Relaxed structures from a DFT study of the aqueous cleavage of the Ge-O bond of Ge(OH)F2-OSiH3 (a cluster model of SiGe's oxide) by H2O2 (keeping its O-O bond); 3 further explicit waters

They can include metastable forms and fragments. Learned potentials proposed many of the starting structures.

The reactants' complex (2 F, 1 Ge, 12 H, 7 O and 1 Si atoms, singlet), relaxed in B3LYP-D4 in a continuum of water:
23
pbc="F F F"
O -1.359 -1.455 1.544
Ge -1.482 -1.623 -0.173
F -3.005 -2.4 -0.517
F -0.319 -2.76 -0.81
O -1.32 -0.195 -1.163
Si -2.168 1.226 -1.421
O 0.24 0.445 2.377
O 1.516 -0.118 2.736
O 2.17 -1.547 0.577
O 0.881 2.161 0.48
O 1.511 0.255 -1.407
H -0.73 -0.719 1.834
H -2.499 1.85 -0.121
H -1.272 2.09 -2.217
H -3.407 0.919 -2.17
H 1.626 2.73 0.729
H 1.739 -0.699 1.949
H 1.984 -0.949 -0.184
H 1.612 -2.325 0.42
H 1.22 1.585 -0.245
H 0.472 1.134 1.677
H 0.594 0.031 -1.655
H 1.998 0.362 -2.238

The products' complex (2 F, 1 Ge, 12 H, 7 O and 1 Si atoms, singlet), relaxed in B3LYP-D4 in a continuum of water:
23
pbc="F F F"
O -1.352 -1.369 -0.094
Ge -1.854 0.182 -0.826
F -3.046 0.062 -2.129
F -3.159 0.515 0.388
O 1.394 1.166 1.118
Si 0.708 1.536 2.59
O 0.079 2.179 -0.962
O -1.203 1.842 -0.395
O 1.313 -1.446 0.524
O 1.268 -1.88 -2.173
O -0.461 -0.003 -2.193
H -1.938 -1.599 0.647
H 1.662 1.262 3.693
H -0.524 0.739 2.807
H 0.39 2.98 2.547
H 0.185 -0.81 -2.181
H 1.46 0.195 0.898
H 1.572 -2.063 1.226
H 0.911 -2.757 -2.383
H 1.478 -1.903 -1.209
H 0.693 1.874 -0.231
H 0.331 -1.515 0.443
H 0.093 0.811 -2.104

An intermediate (2 F, 1 Ge, 12 H, 7 O and 1 Si atoms, singlet), relaxed in B3LYP-D4 in a continuum of water:
23
pbc="F F F"
O 1.049 0.407 -1.804
Ge 1.633 0.046 -0.129
F 0.589 1.481 0.434
F 2.648 -1.353 -0.761
O 0.648 -1.087 0.874
Si 0.937 -2.702 1.169
O -1.289 1.101 2.271
O -1.741 -0.079 1.575
O -2.88 0.685 -0.747
O -1.173 1.482 -2.359
O 3.101 0.792 0.56
H 1.37 -0.243 -2.451
H 0.778 -3.515 -0.058
H -0.094 -3.102 2.156
H 2.284 -2.908 1.747
H -0.617 1.461 1.642
H -1.907 1.164 -1.643
H -3.526 1.378 -0.536
H -0.261 1.048 -2.127
H -1.069 2.447 -2.281
H -2.47 0.419 0.121
H -0.889 -0.549 1.353
H 2.878 1.632 0.993

An intermediate (2 F, 1 Ge, 12 H, 7 O and 1 Si atoms, singlet), relaxed in B3LYP-D4 in a continuum of water:
23
pbc="F F F"
O 1.157 0.102 0.158
Ge -0.448 -0.783 -0.766
F -1.801 -1.422 -1.785
F 0.732 -0.943 -2.151
O -0.001 -2.379 -0.019
Si 1.108 -3.508 -0.449
O -2.31 2.269 1.033
O -1.282 2.871 0.22
O -0.828 1.026 -1.595
O 0.837 2.232 1.749
O -1.506 -0.216 0.613
H 1.876 0.332 -0.455
H 0.829 -4.083 -1.791
H 2.488 -2.957 -0.454
H 1.039 -4.6 0.555
H -2.096 1.294 0.942
H 1.01 0.895 0.751
H -0.956 1.796 -0.956
H 1.627 2.792 1.814
H 0.6 2.008 2.665
H -0.153 1.288 -2.245
H -0.48 2.814 0.805
H -1.444 -0.826 1.363

An intermediate (2 F, 1 Ge, 12 H, 7 O and 1 Si atoms, singlet), relaxed in B3LYP-D4 in a continuum of water:
23
pbc="F F F"
O 1.156 -0.936 0.402
Ge -0.635 -1.112 0.483
F -1.35 -2.588 -0.18
F -0.57 -1.876 2.137
O -1.679 0.218 0.999
Si -2.211 0.707 2.492
O 1.193 -1.551 -2.789
O 2.379 -1.318 -2.01
O 1.821 1.81 0.268
O -0.233 2.111 -1.466
O -0.753 -0.394 -1.333
H 1.582 -1.342 1.176
H -3.116 -0.301 3.093
H -2.954 1.968 2.266
H -1.07 0.957 3.405
H 1.122 -2.524 -2.809
H 0.533 2.144 -0.834
H 2.7 1.933 -0.124
H -0.114 -0.831 -1.959
H -0.928 2.657 -1.064
H 1.706 0.838 0.34
H 2.009 -1.191 -1.096
H -0.588 0.62 -1.395

An intermediate (2 F, 1 Ge, 12 H, 7 O and 1 Si atoms, singlet), relaxed in B3LYP-D4 in a continuum of water:
23
pbc="F F F"
O -2.329 1.331 -0.362
Ge -0.599 0.347 0.348
F -0.923 1.161 1.948
F -1.818 -0.942 0.734
O 0.309 1.809 -0.303
Si 1.042 3.07 0.452
O -0.481 -0.472 -1.357
O 0.671 -0.031 -2.122
O -0.234 -3.131 -1.445
O 1.086 -2.993 0.702
O 0.874 -0.575 1.039
H -2.239 2.298 -0.404
H 1.894 3.754 -0.553
H 1.897 2.614 1.578
H 0.047 4.041 0.975
H 0.799 0.883 -1.773
H -3.127 1.153 0.166
H -0.418 -2.151 -1.477
H 0.556 -3.155 -0.181
H 2.018 -3.218 0.535
H -1.098 -3.56 -1.338
H 1.015 -1.912 0.881
H 1.057 -0.322 1.958

An intermediate (2 F, 1 Ge, 12 H, 7 O and 1 Si atoms, singlet), relaxed in B3LYP-D4 in a continuum of water:
23
pbc="F F F"
O -1.218 -1.851 -0.563
Ge -1.588 -0.094 -0.317
F -2.95 0.014 -1.514
F -2.679 -0.331 1.117
O -0.003 0.014 0.993
Si 0.533 1.411 1.786
O -1.244 2.602 -1.021
O -1.666 1.764 0.073
O 2.08 -0.61 -1.467
O 1.66 -2.007 0.906
O -0.315 0.277 -1.787
H -1.63 -2.375 0.141
H 1.698 0.945 2.576
H -0.522 1.907 2.689
H 0.971 2.436 0.82
H 0.642 -0.066 -1.66
H 0.592 -0.8 1.015
H 2.365 -1.161 -2.213
H 1.253 -2.888 0.878
H 2.339 -2.05 1.6
H -2.085 2.818 -1.466
H 2.055 -1.21 -0.688
H -0.288 1.252 -1.901

An intermediate (2 F, 1 Ge, 12 H, 7 O and 1 Si atoms, singlet), relaxed in B3LYP-D4 in a continuum of water:
23
pbc="F F F"
O -1.902 0.101 -0.086
Ge -0.513 -0.469 0.93
F -1.31 -2.102 1.155
F 0.305 1.159 0.593
O -0.486 -0.168 2.683
Si 0.113 1.086 3.581
O 2.056 -0.726 -0.173
O 0.853 -1.445 0.152
O -1.031 0.286 -2.545
O 0.171 -1.971 -2.498
O 0.791 1.972 -1.934
H -2.621 -0.553 -0.061
H -0.574 2.361 3.261
H 1.573 1.249 3.377
H -0.145 0.736 4.998
H 1.678 1.725 -2.24
H 2.61 -0.886 0.613
H -0.572 -0.636 -2.619
H -1.484 0.259 -1.637
H -0.421 -2.732 -2.612
H 0.415 -1.965 -1.543
H 0.769 1.742 -0.978
H -0.275 0.976 -2.42

An intermediate (2 F, 1 Ge, 12 H, 7 O and 1 Si atoms, singlet), relaxed in B3LYP-D4 in a continuum of water:
23
pbc="F F F"
O 0.622 -2.624 -1.684
Ge 1.374 -1.463 -0.583
F 2.876 -0.597 -0.928
F 2.267 -2.738 0.324
O 0.49 -0.831 0.827
Si 0.81 -0.982 2.458
O -0.676 -0.192 -2.348
O 0.602 0.052 -1.748
O 0.599 2.349 -0.843
O -1.704 2.595 0.48
O -2.015 -0.075 -0.044
H -0.008 -2.175 -2.278
H 2.22 -0.626 2.738
H 0.536 -2.361 2.922
H -0.104 -0.033 3.131
H -1.306 -0.152 -1.568
H 0.585 1.06 -1.359
H 0.609 3.004 -1.559
H -0.247 2.51 -0.332
H -1.969 1.649 0.396
H -1.592 2.745 1.432
H -2.745 -0.685 0.144
H -1.226 -0.433 0.422
